Crystal  System  Method  Remark  Result
gaseous CH2CNH  10 Pa in a N2 background of 100 Pa  unimolecular rate theory on PBE0-D3(BJ)  the same calculation in ωB97M-V missed its lab check on main-group rates; faster routes may be missing  log10 of an upper bound on the total one-step unimolecular decomposition rate in s⁻¹ (100 °C) -26.2; log10 of an upper bound on the total one-step unimolecular decomposition rate in s⁻¹ (200 °C) -17.8; log10 of an upper bound on the total one-step unimolecular decomposition rate in s⁻¹ (300 °C) -12.4; log10 of an upper bound on the total one-step unimolecular decomposition rate in s⁻¹ (400 °C) -8.6; temperature at which an upper bound on the total one-step unimolecular decomposition rate reaches 0.01 s⁻¹ 715 °C
gaseous WF6  10 Pa in a N2 background of 100 Pa  unimolecular rate theory on CCSD(T)//PBE0-D3(BJ)  the same calculation in ωB97M-V missed its lab check on main-group rates  log10 of an upper bound on the total one-step unimolecular decomposition rate in s⁻¹ (100 °C) -49.7; log10 of an upper bound on the total one-step unimolecular decomposition rate in s⁻¹ (200 °C) -35.2; log10 of an upper bound on the total one-step unimolecular decomposition rate in s⁻¹ (300 °C) -25.7; log10 of an upper bound on the total one-step unimolecular decomposition rate in s⁻¹ (400 °C) -19.1